First-principles data

Within RPBE, Cu diffusion along the coincidence interface of Ru(0001) with N-terminated wurtzite AlN(000-1) (matched at 4:3 surface cells, rotated by 30°, AlN strained by 0.5% and 0.5%) (remark: the same calculation in r2SCAN missed its lab check; an idealized interface) is found to have a Cu–V pair migration energy along [2-1-10] (Ru sites) of 2.12 eV and a Cu–V pair migration energy along [01-10] (Ru sites) of 2.12 eV.